DFT results

transition-state theory on rev-vdW-DF2//r2SCAN+rVV10 gives the reaction HfCl4 → HfCl3* + Cl* at a full inhibitor layer of methanethiol (bound by MeSH → CH3S* + ½ H2; 6.3 per nm²) on bare Ru(0001) (1.57 nm² cell, gas at 10 Pa) (remark: not checked against measurements; an unconfirmed saddle; the product can fall back, so it assumes a further step that takes 1 s; with estimated vibrations) a log10 of the net rate per site in s⁻¹, ignoring competing reactions (150 °C) of -9.6, a log10 of the net rate per site in s⁻¹, ignoring competing reactions (250 °C) of -10.3 and a log10 of the net rate per site in s⁻¹, ignoring competing reactions (350 °C) of -10.7.

transition-state theory on optB88-vdW//r2SCAN+rVV10 gives the reaction [C4H10O3P]H* + MoOCl4 → [C4H10O3P]MoOCl3* + HCl at a full inhibitor layer of butylphosphonic acid (bound by BuPO3H2 → PC4H10O3* + ½ H2; 5.4 per nm²) on bare W(110) (1.48 nm² cell, gas at 10 Pa) (remark: not checked against measurements; each molecule is taken to wait as the bound ion; from a constrained structure, not a true saddle; its electronic state is in doubt; the adsorbed precursor is ionized, so this holds only at about one per cell; the final products' energy is unknown; with estimated vibrations) a log10 of the net rate per site in s⁻¹, ignoring competing reactions (250 °C) of -20.4, a log10 of the net rate per site in s⁻¹, ignoring competing reactions (400 °C) of -13.2 and a log10 of the net rate per site in s⁻¹, ignoring competing reactions (550 °C) of -8.8.

transition-state theory on optB88-vdW//r2SCAN+rVV10 predicts that the reaction O-H* + HfCp(OMe)3 → O-Hf(OMe)3* + CpH (HfCp(OMe)3 = (cyclopentadienyl)trimethoxohafnium) on amorphous HfO2 film surface with an areal OH density of 6.7/nm² (1.19 nm² cell, gas at 10 Pa) (remark: r2SCAN+rVV10 missed its lab check on sticking probabilities; one patch of a glass that a learned potential made; with estimated vibrations) has a log10 of the net rate per site in s⁻¹, ignoring competing reactions (150 °C) of 2.5, a log10 of the net rate per site in s⁻¹, ignoring competing reactions (250 °C) of 4.0, a log10 of the net rate per site in s⁻¹, ignoring competing reactions (350 °C) of 4.1 and a log10 of the net rate per site in s⁻¹, ignoring competing reactions (450 °C) of 3.8.

transition-state theory on HSE06-D3(BJ)//r2SCAN+rVV10 predicts that the reaction C3H9OSi* + H2O → C3H10OSi + OH* at a full inhibitor layer of (dimethylamino)trimethylsilane (bound by SiMe3(NMe2) + H* → SiC3H9* + C2H7N; 2.7 per nm²) on amorphous Al2O3 film surface with an areal OH density of 7.2/nm² (1.11 nm² cell, gas at 10 Pa) (remark: r2SCAN+rVV10 missed its lab check on layers' densities and losses; a higher saddle may lie on the way; one patch of a glass that a learned potential made; other bonds change too; the slab has a lower form) has a log10 of the net rate per site in s⁻¹, ignoring competing reactions (150 °C) of -6.4, a log10 of the net rate per site in s⁻¹, ignoring competing reactions (250 °C) of -5.1, a log10 of the net rate per site in s⁻¹, ignoring competing reactions (350 °C) of -4.2 and a log10 of the net rate per site in s⁻¹, ignoring competing reactions (450 °C) of -3.5.